Calculations on the intermediate in the aqueous cleavage of the In-O bond of In(OH)2(H2O)-OZn(OH)(H2O)2 (a cluster model of an oxide of In, Ga, Zn or Sn, such as IGZO or ITO) by HF with H3O⁺ (3 further explicit waters, etchant at 1 mol/L, its parts already together, a path on which the metal first binds the new group; at this point: with the bond whole and a new group other than water on the metal) with ωB97M-V/SMD//B3LYP-D4 yield a Wiberg bond index of the In–O bond to the leaving group of 0.41, a partial charge on the central In from IAO population analysis of 1.58 e, an IAO charge q(O) of the leaving atom of -1.02 e and a Wiberg bond order (WBO) of the new indium–fluorine bond of 0.43.